Calculated properties

At the HSE06 hybrid DFT level, a Ba dopant on a Rb site in tetragonal VRb₂F₄ (I4/mmm) (1 in 8) (remark: doubtful: it includes the strain energy of another functional's geometry) shows a substitutional energy of 1.0 eV.

At the r²SCAN+D3(BJ)-ATM+SOC level, the (001) tetragonal YMg₂ surface (I4₁/amd) (13.8 Å film) shows a workfunction of 3.0 eV.

According to BEEF-vdW, neutral antisite Cl on the I sublattice (site 1 of 2) in orthorhombic Ti₂Cl₃I₃ (Amm2) (32-atom cell) has a DOS near EF (about ±0.4 eV) of 0.935 states/eV per atom, a spin polarisation in the vicinity of the Fermi level of 6.05 %, a total magnetic moment per cell of 0.373 μB and a largest local magnetic moment (spin contribution) of 0.076 μB.

At the r2SCAN meta-GGA level, a neutral S vacancy defect (site 1 of 3) in monoclinic Y₆BS₅ (C2/m) (36-atom cell, from the pure elements) shows a ΔEf of 4.8 eV.

At the BEEF-vdW level, a P dopant on a S site (site 1 of 3) in hexagonal GaMnLa₃S₇ (P6₃) (1 in 14) (remark: not the ground state; doubtful: it includes the strain energy of another functional's geometry) shows a substitutional energy of 2.5 eV.

At the SevenNet-l3i5 (machine-learned potential) level, trigonal AlCo₂Si₂ (P-3m1) shows a formation energy of -0.6 eV/atom.

According to GW (G0W0@PBEsol), the (11-20) surface of RbSbTe2 (R3m) (6.7 Å film) has a theoretical bandgap energy of 1.9 eV.

According to DFT (PBEsol), a vanadium dopant on a Te site in monoclinic KTeOF₃ (P2₁) (1 in 4) has a total magnetic moment per cell of 1 μB and a largest local magnetic moment (spin contribution) of 0.737 μB.

At the HISS level, the (110) tetragonal CrSi surface (P4/nmm) (10.6 Å film) shows a DOS near EF (about ±0.2 eV) of 0.379 states/eV per atom.

According to MS0, orthorhombic Zn₅Rh₂La (Immm) has a DOS near EF (about ±0.4 eV) of 0.449 states/eV per atom.

At the DFT (PBEsol) level, a (11-20)-oriented film of BiZnFr (about 9 Å thick, with P for the outermost Bi) shows an ionization energy of 3.2 eV.

At the rVV10 level, an Al dopant on a Mo site in 2H-MoTe₂ (1 in 8) shows a largest local magnetic moment (spin contribution) of 0.239 μB.

According to BEEF-vdW, orthorhombic MnLiPO₄ (Cmcm) (remark: not the ground state) has a largest local magnetic moment (spin contribution) of 4.544 μB. When MnLiPO4 (olivine, Pnma) is measured, the ordered moment is 5.2 μB (for Mn, neutron diffraction).

At the r²SCAN+D3(BJ) level, monoclinic Ga₅AlIn₂Te₄S₄ (Cm) shows a formation energy of -0.5 eV/atom.

According to WC, Rb8K4AsP3 (Imm2) (remark: doubtful: it includes the strain energy of another functional's geometry) has a formation energy of -0.3 eV/atom.

At the WC level, a Ru dopant on a Ti site in tetragonal TiS₂ (I4₁/amd) (1 in 8) (remark: doubtful: it includes the strain energy of another functional's geometry) shows a substitutional energy of 3.4 eV.